Calculations on Y3LuGaB3 (Cm) with DFT (r2SCAN) yield an avg. distance from B to its 2 NNs of 1.958 Å.